## SrPdPtAs2 [P21/c, No. 14], (302) slab
r²SCAN+rVV10 results
work function: 3.9 eV

## Fe2MoAl [Fm-3m, No. 225]
r²SCAN+DMFT at 600 K with a fixed double counting results
DMFT-calculated visible light transmission (VLT) through a 10 nm metal layer: 10 %
paramagnetic gap from the DMFT optics calculation: 0.0 eV
ratio of DMFT to DFT optical spectral weight up to 0.5 eV: 79 %
α_DMFT(λ = 5000 nm): 25.0 per μm
DMFT-calculated reflectivity R at λ = 5000 nm: 83 %
DMFT solar absorptance of a flat surface: 35.5 %

## SnGe2Si [I-42d]
r²SCAN with the gap of HSE06, with independent particles results
extinction coefficient k of the film at 193 nm: 2.65
thin-film refractive index (n) at λ = 193 nm: 0.96

## MgBeSe2 [I-42d, No. 122]
DFT-r2SCAN results
shear modulus G: 30 GPa
Young modulus: 78 GPa

## Tm6Ni2Ga [Immm, No. 71]
DFT-r2SCAN results
density: 9.64 g/cm3
DOS at the Fermi level: 0.74 per eV per atom

## Hf2Mn3Ni [P63/mmc, No. 194]
DFT-r2SCAN results
density: 10.33 g/cm3
energy above the lowest-energy combination of other phases: 23 meV/atom
cohesive energy Ec: 4.76 eV per atom
DOS at the Fermi level: 0.79 per eV per atom

## BaMnBiF [P4/nmm]
HSE06 with independent particles results
ε∞ (HSE06-IPA): 7.66
optical absorption coefficient at 193 nm (HSE06 bands): 109.77 per μm

## Ta3W [Immm, No. 71], (112) slab
DFT-r2SCAN results
E_surf: 2.8 J/m²